Q: What does r²SCAN give for CaSn2F6 (No. 15) (remark: without LO-TO splitting)?
A: The top optical phonon is 442 cm-1.